Relaxed structures from a DFT study of the reaction O-H* + Sn(NMe2)4 → O-Sn(NMe2)3* + HNMe2 (first ligand exchange) on hydroxylated wurtzite ZnO(10-10), with 3.0 terminal OH, 3.0 bridging OH and 3.0 H2O per nm²

They can include metastable forms and reference structures, such as a clean host or a free molecule. Learned potentials proposed many of the starting structures, and made any amorphous part.

A slab (C8H56N4O80SnZn64), relaxed in r2SCAN+rVV10 with the first 88 atoms held:
213
Lattice="12.9027 0 0 0 10.3924 0 0 0 32.5" pbc="T T F"
H 1.854 4.167 6.003
H 8.318 4.17 6.008
H 1.847 9.373 6
H 8.319 9.37 6.008
H 6.069 4.037 6.57
H 12.515 4.037 6.569
H 6.075 9.238 6.571
H 12.517 9.236 6.568
O 1.286 4.003 6.761
O 5.088 4.026 6.765
O 7.744 4.007 6.762
O 11.533 4.026 6.764
O 1.282 9.206 6.76
O 5.092 9.226 6.764
O 7.747 9.205 6.763
O 11.533 9.224 6.76
H 4.942 3.122 7.176
H 11.389 3.121 7.174
H 4.946 8.321 7.171
H 11.388 8.32 7.169
H 1.544 2.453 7.562
H 7.999 2.456 7.565
H 1.546 7.647 7.561
H 8.002 7.651 7.565
O 4.84 1.925 8.349
O 11.291 1.925 8.347
Zn 1.596 5.087 8.326
Zn 8.048 5.091 8.327
O 4.841 7.121 8.347
O 11.292 7.121 8.347
Zn 1.595 10.286 8.326
Zn 8.048 10.287 8.33
Zn 4.858 0.016 8.388
Zn 11.307 0.016 8.384
O 1.598 1.899 8.387
O 8.049 1.902 8.389
Zn 4.857 5.212 8.388
Zn 11.308 5.212 8.388
O 1.599 7.095 8.386
O 8.051 7.097 8.39
Zn 3.285 2.573 9.286
Zn 6.37 2.577 9.334
Zn 9.738 2.574 9.289
Zn 12.822 2.575 9.333
O 3.223 4.545 9.29
O 9.675 4.546 9.292
Zn 3.287 7.769 9.285
Zn 6.372 7.772 9.333
Zn 9.739 7.77 9.288
Zn 12.823 7.772 9.332
O 3.223 9.742 9.289
O 9.676 9.742 9.292
O 0.008 4.541 9.365
O 6.46 4.542 9.366
O 0.007 9.737 9.365
O 6.46 9.737 9.367
O 3.217 1.942 11.145
O 9.669 1.943 11.146
O 3.217 7.139 11.144
O 9.669 7.139 11.147
O 0 1.941 11.18
O 6.451 1.942 11.181
Zn 0.002 5.164 11.217
Zn 3.221 5.161 11.169
Zn 6.453 5.164 11.218
Zn 9.673 5.161 11.171
O 0 7.138 11.18
O 6.451 7.138 11.181
Zn 0.001 10.359 11.217
Zn 3.221 10.357 11.169
Zn 6.452 10.36 11.218
Zn 9.673 10.357 11.171
Zn 1.617 2.58 12.08
Zn 4.825 2.575 12.082
Zn 8.068 2.58 12.08
Zn 11.278 2.576 12.082
O 1.624 4.546 12.136
O 4.824 4.545 12.131
O 8.075 4.546 12.136
O 11.277 4.545 12.132
Zn 1.617 7.776 12.079
Zn 4.826 7.771 12.081
Zn 8.068 7.777 12.08
Zn 11.279 7.772 12.082
O 1.623 9.742 12.136
O 4.824 9.74 12.131
O 8.075 9.743 12.136
O 11.276 9.74 12.132
O 11.286 7.146 13.945
O 8.046 7.152 13.943
O 1.606 1.964 13.956
O 4.839 1.964 13.958
O 8.047 1.965 13.953
O 11.293 1.962 13.956
Zn 1.613 5.185 13.999
Zn 4.827 5.177 13.997
Zn 8.052 5.185 13.992
Zn 11.303 5.175 13.991
O 4.832 7.15 13.96
O 1.612 7.153 13.952
Zn 1.616 10.383 13.989
Zn 4.843 10.382 13.978
Zn 8.061 10.391 13.984
Zn 11.286 10.383 13.978
Zn -0.001 2.582 14.909
Zn 3.22 2.606 14.878
Zn 6.447 2.583 14.919
Zn 9.667 2.581 14.876
O 6.446 4.557 14.935
O 9.673 4.551 14.895
Zn 3.219 7.754 14.91
Zn 6.448 7.775 14.899
Zn 9.663 7.778 14.859
Zn 12.898 7.769 14.884
O 3.231 9.728 14.883
O 12.9 9.747 14.897
O 6.457 9.754 14.914
O 9.67 9.751 14.9
O 0.01 4.556 14.95
O 3.214 4.578 14.961
Zn 3.324 0.005 16.711
O 3.228 1.969 16.721
O 9.661 1.962 16.726
Zn 9.748 5.183 16.736
O 9.652 7.146 16.703
O 12.886 7.132 16.744
Zn 9.746 10.39 16.745
Zn 12.821 10.388 16.75
O 6.455 1.963 16.795
O 12.884 1.969 16.785
Zn 3.268 5.164 16.848
Zn 6.365 5.188 16.799
Zn 12.872 5.163 16.83
O 3.202 7.141 16.79
O 6.457 7.157 16.764
Zn 6.406 10.384 16.769
Zn 11.26 7.831 17.625
O 1.629 9.743 17.569
Zn 1.622 2.474 17.738
Zn 4.827 2.627 17.714
Zn 11.261 2.631 17.706
O 8.069 4.517 17.691
O 11.277 4.543 17.739
Zn 1.604 7.739 17.699
Zn 4.842 7.832 17.709
O 4.848 9.74 17.703
O 8.076 9.702 17.691
O 11.285 9.735 17.714
Zn 8.074 2.513 17.767
O 1.613 4.493 17.81
O 4.837 4.532 17.774
Zn 8.068 7.689 17.753
H 1.666 10.284 18.413
H 8.137 5.075 18.511
H 8.125 10.254 18.516
H 4.763 0.492 18.843
H 1.615 4.781 18.804
H 11.181 5.724 18.837
H 11.194 0.53 18.912
H 4.83 5.793 19.002
O 1.917 1.285 19.256
O 4.601 1.38 19.301
O 8.39 1.422 19.326
O 11.043 1.432 19.325
O 8.436 6.631 19.322
O 11.076 6.633 19.275
O 4.912 6.723 19.336
H 3.62 1.353 19.479
H 10.06 1.439 19.517
H 10.1 6.673 19.505
H 0.126 7.352 19.538
O 1.093 7.394 19.514
H 0.265 3.261 19.838
H 1.344 1.407 20.018
H 2.976 3.274 20.044
H 7.822 6.761 20.05
H 7.826 1.583 20.087
H 4.193 6.945 20.109
H 2.735 9.13 20.107
N 1.584 4.791 20.501
C 0.361 4 20.647
H 12.385 4.646 20.579
H 4.429 9.257 20.611
H 11.608 8.895 20.681
H 0.373 9.488 20.716
C 2.793 4.028 20.814
H 3.662 4.69 20.83
C 3.428 8.939 20.927
N 3.444 7.511 21.263
C 12.476 9.086 21.338
Sn 1.532 6.653 21.518
H 0.302 3.444 21.592
H 2.75 3.506 21.779
H 3.134 9.566 21.779
H 5.427 7.477 21.948
H 12.169 9.871 22.045
N 0.011 7.915 22.064
C 4.42 7.272 22.333
H 10.96 7.146 22.387
H 4.368 6.239 22.672
C 11.88 7.407 22.937
H 1.368 3.917 23.233
H 4.255 7.918 23.201
N 1.858 5.949 23.445
H 12.224 6.514 23.461
H 11.604 8.154 23.697
C 1.428 4.689 23.996
H 2.153 7.942 24.061
H 0.441 4.744 24.491
C 1.925 6.959 24.479
H 2.14 4.335 24.76
H 0.978 7.063 25.036
H 2.706 6.715 25.215

A slab (C8H56N4O80SnZn64), relaxed in r2SCAN+rVV10 with the first 88 atoms held:
213
Lattice="12.9027 0 0 0 10.3924 0 0 0 32.5" pbc="T T F"
H 1.854 4.167 6.003
H 8.318 4.17 6.008
H 1.847 9.373 6
H 8.319 9.37 6.008
H 6.069 4.037 6.57
H 12.515 4.037 6.569
H 6.075 9.238 6.571
H 12.517 9.236 6.568
O 1.286 4.003 6.761
O 5.088 4.026 6.765
O 7.744 4.007 6.762
O 11.533 4.026 6.764
O 1.282 9.206 6.76
O 5.092 9.226 6.764
O 7.747 9.205 6.763
O 11.533 9.224 6.76
H 4.942 3.122 7.176
H 11.389 3.121 7.174
H 4.946 8.321 7.171
H 11.388 8.32 7.169
H 1.544 2.453 7.562
H 7.999 2.456 7.565
H 1.546 7.647 7.561
H 8.002 7.651 7.565
O 4.84 1.925 8.349
O 11.291 1.925 8.347
Zn 1.596 5.087 8.326
Zn 8.048 5.091 8.327
O 4.841 7.121 8.347
O 11.292 7.121 8.347
Zn 1.595 10.286 8.326
Zn 8.048 10.287 8.33
Zn 4.858 0.016 8.388
Zn 11.307 0.016 8.384
O 1.598 1.899 8.387
O 8.049 1.902 8.389
Zn 4.857 5.212 8.388
Zn 11.308 5.212 8.388
O 1.599 7.095 8.386
O 8.051 7.097 8.39
Zn 3.285 2.573 9.286
Zn 6.37 2.577 9.334
Zn 9.738 2.574 9.289
Zn 12.822 2.575 9.333
O 3.223 4.545 9.29
O 9.675 4.546 9.292
Zn 3.287 7.769 9.285
Zn 6.372 7.772 9.333
Zn 9.739 7.77 9.288
Zn 12.823 7.772 9.332
O 3.223 9.742 9.289
O 9.676 9.742 9.292
O 0.008 4.541 9.365
O 6.46 4.542 9.366
O 0.007 9.737 9.365
O 6.46 9.737 9.367
O 3.217 1.942 11.145
O 9.669 1.943 11.146
O 3.217 7.139 11.144
O 9.669 7.139 11.147
O 0 1.941 11.18
O 6.451 1.942 11.181
Zn 0.002 5.164 11.217
Zn 3.221 5.161 11.169
Zn 6.453 5.164 11.218
Zn 9.673 5.161 11.171
O 0 7.138 11.18
O 6.451 7.138 11.181
Zn 0.001 10.359 11.217
Zn 3.221 10.357 11.169
Zn 6.452 10.36 11.218
Zn 9.673 10.357 11.171
Zn 1.617 2.58 12.08
Zn 4.825 2.575 12.082
Zn 8.068 2.58 12.08
Zn 11.278 2.576 12.082
O 1.624 4.546 12.136
O 4.824 4.545 12.131
O 8.075 4.546 12.136
O 11.277 4.545 12.132
Zn 1.617 7.776 12.079
Zn 4.826 7.771 12.081
Zn 8.068 7.777 12.08
Zn 11.279 7.772 12.082
O 1.623 9.742 12.136
O 4.824 9.74 12.131
O 8.075 9.743 12.136
O 11.276 9.74 12.132
O 8.054 7.156 13.941
O 11.279 7.152 13.946
Zn 8.06 0.001 13.983
O 1.631 1.96 13.955
O 4.822 1.961 13.957
O 8.068 1.966 13.953
O 11.286 1.959 13.955
Zn 1.627 5.176 14.005
Zn 4.818 5.184 13.992
Zn 8.066 5.188 13.986
Zn 11.298 5.179 13.988
O 1.625 7.151 13.957
O 4.82 7.159 13.966
Zn 1.621 10.381 13.993
Zn 4.815 10.38 13.982
Zn 11.285 10.383 13.979
Zn 0.011 2.603 14.87
Zn 3.222 2.599 14.927
Zn 6.447 2.593 14.868
Zn 9.676 2.569 14.906
O 9.674 4.539 14.898
O 0.002 4.572 14.925
O 6.452 4.567 14.909
Zn 0 7.751 14.877
Zn 3.215 7.756 14.94
Zn 6.448 7.778 14.878
Zn 9.663 7.798 14.855
O 3.221 9.735 14.932
O 12.899 9.729 14.886
O 6.446 9.753 14.896
O 9.666 9.771 14.922
O 3.232 4.572 14.962
Zn 6.372 0.01 16.734
Zn 12.813 0.008 16.719
O 0 1.962 16.713
O 6.465 1.974 16.723
Zn 9.763 5.191 16.724
O 12.88 7.132 16.745
O 6.468 7.164 16.744
O 9.65 7.155 16.697
Zn 3.291 0.005 16.777
Zn 9.728 0.005 16.776
O 3.247 1.963 16.793
O 9.677 1.975 16.792
Zn 0.047 5.134 16.841
Zn 6.376 5.194 16.76
O 3.196 7.159 16.838
Zn 3.211 5.145 16.878
Zn 11.256 7.841 17.593
O 1.597 9.732 17.631
Zn 1.604 2.585 17.732
Zn 4.858 2.653 17.687
Zn 11.315 2.657 17.673
O 8.078 4.53 17.677
O 11.289 4.569 17.738
Zn 1.567 7.735 17.705
Zn 8.067 7.697 17.744
Zn 4.86 7.846 17.678
O 8.044 9.713 17.685
O 11.281 9.743 17.72
O 4.847 9.756 17.736
Zn 8.054 2.524 17.753
O 1.621 4.511 17.772
O 4.857 4.563 17.769
H 1.518 10.312 18.446
H 8.145 5.085 18.495
H 7.999 10.263 18.509
H 11.197 5.696 18.77
H 4.945 0.555 18.883
H 11.359 0.551 18.873
H 4.952 5.741 18.88
O 1.297 1.358 19.249
O 7.74 1.448 19.328
O 11.534 1.448 19.293
O 5.081 1.45 19.325
O 11.121 6.607 19.255
O 5.086 6.66 19.281
O 8.476 6.659 19.321
H 12.52 1.416 19.454
H 6.065 1.468 19.513
H 1.792 5.059 19.53
H 10.151 6.668 19.506
H 12.896 7.107 19.505
O 0.946 7.311 19.543
H 1.899 1.376 19.997
H 7.837 6.765 20.031
H 4.417 6.851 20.03
H 8.334 1.6 20.068
H 3.175 9.217 20.088
H 3.038 3.252 20.196
H 12.427 9.171 20.305
H 0.538 3.247 20.382
H 12.607 4.807 20.515
N 1.807 4.937 20.564
H 4.863 9.091 20.603
H 3.898 4.696 20.726
C 2.989 4.113 20.869
C 0.552 4.221 20.875
C 3.825 8.941 20.921
N 3.63 7.529 21.281
H 12.574 0.158 21.39
C 12.521 9.455 21.354
Sn 1.617 7.059 21.494
H 3.615 9.627 21.751
H 2.944 3.754 21.896
N 0.809 8.891 21.947
H 11.59 9.166 21.874
H 0.461 4.085 21.952
H 5.534 7.427 22.154
C 4.497 7.178 22.406
H 4.455 6.105 22.602
H 1.168 0.095 23.252
N 1.205 6.245 23.343
H 12.216 7.153 23.274
H 4.241 7.708 23.334
C 1.024 9.396 23.284
H 2.941 5.111 23.69
H 12.169 5.429 23.686
H 1.914 8.953 23.736
H 1.441 4.176 23.849
C 12.743 6.362 23.812
C 1.9 5.17 24.004
H 0.181 9.207 23.971
H 12.72 6.613 24.883
H 1.901 5.341 25.091

A slab (C8H56N4O80SnZn64), relaxed in r2SCAN+rVV10 with the first 88 atoms held:
213
Lattice="12.9027 0 0 0 10.3924 0 0 0 32.5" pbc="T T F"
H 1.854 4.167 6.003
H 8.318 4.17 6.008
H 1.847 9.373 6
H 8.319 9.37 6.008
H 6.069 4.037 6.57
H 12.515 4.037 6.569
H 6.075 9.238 6.571
H 12.517 9.236 6.568
O 1.286 4.003 6.761
O 5.088 4.026 6.765
O 7.744 4.007 6.762
O 11.533 4.026 6.764
O 1.282 9.206 6.76
O 5.092 9.226 6.764
O 7.747 9.205 6.763
O 11.533 9.224 6.76
H 4.942 3.122 7.176
H 11.389 3.121 7.174
H 4.946 8.321 7.171
H 11.388 8.32 7.169
H 1.544 2.453 7.562
H 7.999 2.456 7.565
H 1.546 7.647 7.561
H 8.002 7.651 7.565
O 4.84 1.925 8.349
O 11.291 1.925 8.347
Zn 1.596 5.087 8.326
Zn 8.048 5.091 8.327
O 4.841 7.121 8.347
O 11.292 7.121 8.347
Zn 1.595 10.286 8.326
Zn 8.048 10.287 8.33
Zn 4.858 0.016 8.388
Zn 11.307 0.016 8.384
O 1.598 1.899 8.387
O 8.049 1.902 8.389
Zn 4.857 5.212 8.388
Zn 11.308 5.212 8.388
O 1.599 7.095 8.386
O 8.051 7.097 8.39
Zn 3.285 2.573 9.286
Zn 6.37 2.577 9.334
Zn 9.738 2.574 9.289
Zn 12.822 2.575 9.333
O 3.223 4.545 9.29
O 9.675 4.546 9.292
Zn 3.287 7.769 9.285
Zn 6.372 7.772 9.333
Zn 9.739 7.77 9.288
Zn 12.823 7.772 9.332
O 3.223 9.742 9.289
O 9.676 9.742 9.292
O 0.008 4.541 9.365
O 6.46 4.542 9.366
O 0.007 9.737 9.365
O 6.46 9.737 9.367
O 3.217 1.942 11.145
O 9.669 1.943 11.146
O 3.217 7.139 11.144
O 9.669 7.139 11.147
O 0 1.941 11.18
O 6.451 1.942 11.181
Zn 0.002 5.164 11.217
Zn 3.221 5.161 11.169
Zn 6.453 5.164 11.218
Zn 9.673 5.161 11.171
O 0 7.138 11.18
O 6.451 7.138 11.181
Zn 0.001 10.359 11.217
Zn 3.221 10.357 11.169
Zn 6.452 10.36 11.218
Zn 9.673 10.357 11.171
Zn 1.617 2.58 12.08
Zn 4.825 2.575 12.082
Zn 8.068 2.58 12.08
Zn 11.278 2.576 12.082
O 1.624 4.546 12.136
O 4.824 4.545 12.131
O 8.075 4.546 12.136
O 11.277 4.545 12.132
Zn 1.617 7.776 12.079
Zn 4.826 7.771 12.081
Zn 8.068 7.777 12.08
Zn 11.279 7.772 12.082
O 1.623 9.742 12.136
O 4.824 9.74 12.131
O 8.075 9.743 12.136
O 11.276 9.74 12.132
O 8.045 7.161 13.948
O 1.604 1.961 13.952
O 4.839 1.958 13.956
O 8.051 1.962 13.951
O 11.292 1.958 13.954
Zn 1.614 5.195 13.988
Zn 4.838 5.187 13.983
Zn 8.062 5.194 13.984
Zn 11.29 5.188 13.978
O 1.611 7.164 13.963
O 4.824 7.16 13.965
O 11.296 7.16 13.956
Zn 1.617 10.382 13.992
Zn 4.831 10.377 13.986
Zn 8.058 10.388 13.989
Zn 11.293 10.379 13.984
Zn 3.219 2.593 14.877
Zn 6.449 2.575 14.912
Zn 9.669 2.583 14.875
Zn 12.901 2.576 14.905
O 0.001 4.553 14.907
O 3.222 4.568 14.916
O 6.456 4.551 14.907
O 9.674 4.555 14.894
Zn 0.003 7.782 14.913
Zn 3.216 7.767 14.933
Zn 6.441 7.784 14.906
Zn 9.665 7.784 14.867
O 3.221 9.741 14.919
O 0.004 9.758 14.926
O 6.45 9.761 14.925
O 9.672 9.756 14.903
Zn 9.747 0 16.749
O 3.212 1.95 16.718
O 9.665 1.964 16.725
Zn 9.747 5.192 16.736
O 9.655 7.156 16.711
O 6.456 1.953 16.788
O 12.893 1.962 16.782
Zn 3.314 5.204 16.769
Zn 6.402 5.202 16.753
Zn 12.823 5.194 16.753
O 3.204 7.17 16.814
O 6.437 7.171 16.771
O 12.894 7.165 16.786
Zn 3.3 10.375 16.764
Zn 6.383 10.373 16.789
Zn 12.835 10.38 16.786
Zn 1.616 2.517 17.73
Zn 4.822 2.621 17.68
Zn 11.27 2.635 17.7
O 1.617 4.522 17.653
O 4.86 4.525 17.693
O 8.072 4.517 17.681
O 11.283 4.546 17.721
Zn 8.06 7.693 17.747
Zn 11.256 7.838 17.677
O 1.614 9.698 17.701
O 8.073 9.705 17.693
O 11.281 9.744 17.733
Zn 8.073 2.512 17.759
Zn 1.601 7.679 17.83
Zn 4.831 7.835 17.783
O 4.836 9.746 17.757
H 1.582 5.085 18.476
H 8.124 5.088 18.497
H 1.656 10.249 18.523
H 8.123 10.254 18.519
H 4.996 5.716 18.83
H 11.193 0.545 18.914
H 4.721 0.555 18.923
H 11.146 5.731 18.866
O 8.395 1.438 19.328
O 11.05 1.449 19.326
O 1.928 1.491 19.323
O 4.574 1.464 19.326
O 4.997 6.595 19.312
O 8.374 6.61 19.313
O 11.018 6.637 19.287
O 1.411 6.525 19.403
H 3.587 1.488 19.504
H 10.066 1.463 19.519
H 10.042 6.66 19.51
H 0.462 6.467 19.612
H 2.963 8.914 19.891
H 2.984 4.222 20.015
H 7.711 6.725 20
H 7.83 1.6 20.087
H 1.341 1.661 20.065
H 4.341 6.399 20.136
H 0.36 9.02 20.061
H 0.755 4.048 20.191
H 11.908 4.032 20.435
H 4.626 4.006 20.621
C 12.875 4.161 20.944
C 3.618 4.341 20.895
C 2.918 9.112 20.981
H 2.938 10.201 21.102
C 0.519 9.141 21.15
N 3.656 5.749 21.307
H 3.838 8.712 21.416
H 0.501 10.219 21.357
N 0.041 5.455 21.583
N 1.754 8.561 21.638
H 0.068 3.322 21.658
H 3.251 3.672 21.685
H 12.559 8.695 21.651
Sn 1.761 6.527 21.833
H 10.911 5.621 22.046
H 5.604 5.617 22.075
C 4.603 5.909 22.416
C 11.884 5.624 22.556
H 4.643 6.951 22.738
H 11.99 6.568 23.092
H 11.867 4.821 23.311
H 4.344 5.298 23.288
H 1.256 4.432 23.885
N 1.815 6.452 23.88
H 2.509 8.4 24.148
C 1.708 5.178 24.545
C 2.449 7.458 24.695
H 2.683 4.78 24.879
H 3.468 7.172 25.015
H 1.073 5.248 25.443
H 1.871 7.639 25.613

A slab (C8H56N4O80SnZn64), relaxed in r2SCAN+rVV10 with the first 88 atoms held:
213
Lattice="12.9027 0 0 0 10.3924 0 0 0 32.5" pbc="T T F"
H 1.854 4.167 6.003
H 8.318 4.17 6.008
H 1.847 9.373 6
H 8.319 9.37 6.009
H 6.069 4.037 6.57
H 12.515 4.037 6.569
H 6.075 9.238 6.571
H 12.516 9.236 6.568
O 1.286 4.004 6.761
O 5.088 4.026 6.765
O 7.744 4.007 6.762
O 11.533 4.026 6.764
O 1.282 9.206 6.76
O 5.092 9.226 6.764
O 7.748 9.205 6.763
O 11.533 9.224 6.76
H 4.942 3.122 7.176
H 11.389 3.121 7.174
H 4.946 8.321 7.171
H 11.388 8.32 7.169
H 1.544 2.453 7.562
H 7.999 2.456 7.565
H 1.546 7.647 7.561
H 8.002 7.651 7.565
O 4.84 1.925 8.349
O 11.291 1.925 8.347
Zn 1.596 5.087 8.326
Zn 8.048 5.091 8.327
O 4.842 7.121 8.347
O 11.292 7.121 8.347
Zn 1.596 10.286 8.326
Zn 8.048 10.287 8.33
Zn 4.858 0.016 8.388
Zn 11.308 0.016 8.384
O 1.598 1.9 8.387
O 8.049 1.902 8.39
Zn 4.858 5.212 8.388
Zn 11.308 5.212 8.388
O 1.599 7.095 8.386
O 8.051 7.097 8.39
Zn 3.285 2.573 9.286
Zn 6.37 2.577 9.334
Zn 9.738 2.574 9.288
Zn 12.822 2.575 9.333
O 3.223 4.545 9.29
O 9.675 4.546 9.292
Zn 3.287 7.769 9.285
Zn 6.372 7.772 9.333
Zn 9.739 7.77 9.288
Zn 12.823 7.772 9.332
O 3.223 9.742 9.289
O 9.676 9.742 9.292
O 0.008 4.541 9.365
O 6.46 4.542 9.366
O 0.007 9.737 9.365
O 6.46 9.737 9.367
O 3.217 1.942 11.145
O 9.669 1.943 11.146
O 3.217 7.139 11.144
O 9.669 7.139 11.147
O 0 1.941 11.18
O 6.451 1.942 11.182
Zn 0.002 5.164 11.217
Zn 3.221 5.161 11.169
Zn 6.453 5.164 11.218
Zn 9.673 5.161 11.171
O 0 7.138 11.18
O 6.451 7.138 11.181
Zn 0.001 10.359 11.217
Zn 3.221 10.357 11.169
Zn 6.452 10.36 11.218
Zn 9.673 10.357 11.171
Zn 1.617 2.58 12.08
Zn 4.825 2.576 12.082
Zn 8.068 2.58 12.08
Zn 11.278 2.576 12.082
O 1.624 4.546 12.136
O 4.824 4.545 12.131
O 8.075 4.546 12.136
O 11.277 4.545 12.132
Zn 1.617 7.776 12.079
Zn 4.826 7.771 12.081
Zn 8.068 7.777 12.08
Zn 11.279 7.772 12.082
O 1.624 9.742 12.136
O 4.824 9.74 12.131
O 8.075 9.743 12.136
O 11.276 9.74 12.132
O 8.055 7.156 13.947
O 1.596 1.964 13.956
O 4.842 1.961 13.958
O 8.05 1.964 13.954
O 11.295 1.96 13.959
Zn 1.603 5.189 13.989
Zn 4.84 5.183 13.984
Zn 8.063 5.187 13.99
Zn 11.292 5.182 13.987
O 1.591 7.158 13.952
O 4.842 7.156 13.953
O 11.299 7.154 13.956
Zn 1.603 10.387 13.988
Zn 4.84 10.382 13.981
Zn 8.062 10.389 13.988
Zn 11.295 10.38 13.984
Zn 3.217 2.583 14.878
Zn 6.45 2.58 14.918
Zn 9.669 2.582 14.882
Zn 12.899 2.582 14.922
O 0.002 4.56 14.937
O 3.219 4.555 14.901
O 6.453 4.556 14.922
O 9.674 4.554 14.906
Zn 3.212 7.782 14.861
Zn 6.455 7.78 14.898
Zn 9.673 7.78 14.873
Zn 12.898 7.771 14.929
O 0.003 9.75 14.932
O 3.22 9.755 14.902
O 6.452 9.758 14.925
O 9.675 9.753 14.9
Zn 3.298 0 16.744
O 3.218 1.963 16.731
O 9.657 1.955 16.729
Zn 3.292 5.192 16.743
O 3.204 7.159 16.708
O 9.666 7.156 16.714
Zn 9.753 10.383 16.747
Zn 6.389 0 16.781
O 6.445 1.97 16.799
O 12.897 1.957 16.799
Zn 6.398 5.185 16.78
Zn 9.749 5.19 16.756
Zn 12.826 5.188 16.8
O 6.453 7.159 16.77
O 12.897 7.162 16.814
Zn 12.828 10.378 16.79
Zn 4.824 7.83 17.634
Zn 4.819 2.647 17.708
Zn 11.262 2.63 17.703
O 1.616 4.502 17.69
O 8.07 4.516 17.694
O 11.28 4.536 17.74
O 4.833 4.56 17.728
Zn 11.254 7.82 17.722
O 1.622 9.714 17.698
O 4.833 9.739 17.73
O 8.07 9.705 17.679
O 11.281 9.732 17.741
Zn 1.621 2.499 17.762
Zn 8.073 2.519 17.772
Zn 1.619 7.713 17.767
Zn 8.076 7.692 17.764
H 1.675 5.032 18.526
H 8.114 5.107 18.508
H 1.672 10.27 18.521
H 8.114 10.258 18.503
H 4.733 0.537 18.885
H 11.175 0.534 18.91
H 4.781 5.77 18.9
H 11.143 5.752 18.957
O 1.938 1.425 19.336
O 4.594 1.433 19.319
O 8.365 1.419 19.329
O 11.032 1.437 19.325
O 2.02 6.586 19.276
H 3.507 6.622 19.326
O 8.331 6.573 19.297
O 4.554 6.667 19.296
O 10.955 6.653 19.34
H 3.612 1.451 19.513
H 10.052 1.451 19.521
H 9.955 6.64 19.49
H 6.093 4.191 19.937
H 5.99 8.954 19.947
H 7.703 6.779 20.033
H 1.364 1.595 20.088
H 7.793 1.595 20.082
H 3.545 4.131 20.087
H 3.743 8.966 20.119
H 1.918 6.879 20.195
H 7.666 9.206 20.46
H 2.114 9.261 20.734
C 6.665 8.915 20.805
C 6.073 4.11 21.039
C 3.141 9.003 21.029
C 3.669 4.102 21.185
H 6.098 3.038 21.281
H 6.99 4.567 21.421
N 6.727 7.567 21.361
H 3.643 3.045 21.483
H 6.341 9.68 21.529
H 2.802 4.598 21.629
N 4.901 4.711 21.643
H 3.511 9.839 21.644
N 3.144 7.722 21.722
Sn 4.928 6.711 21.984
H 8.718 7.728 21.992
C 7.733 7.512 22.424
H 1.223 7.896 22.537
H 7.773 6.515 22.867
C 2.257 7.76 22.879
H 7.554 8.233 23.233
H 2.315 6.828 23.441
H 2.48 8.582 23.575
N 5.036 6.693 24.022
H 4.743 8.771 24.111
H 5.549 4.677 24.181
C 5.09 7.944 24.739
C 5.599 5.595 24.769
H 6.652 5.77 25.055
H 6.107 8.197 25.082
H 4.448 7.923 25.633
H 5.04 5.43 25.702
